Task: estimate the RPBE result for substitutional S at the Σ5(210)[001] symmetric tilt grain boundary in fcc Cu (uniaxial tensile strain along the GB normal at 0 K with fixed transverse dimensions, one sulfur atom per 0.14 nm² of GB, bicrystal of 30 sites, 3.6 Å wide at its narrowest, 12 Å between GBs) (remark: not checked against measurements; less sure, as a step didn't converge; a rearranged structure's, as it gave way in part first, so it may depend much on the loading steps; usually a few % past an instability).
Answer: ideal tensile strength (the highest normal stress) 9.9 GPa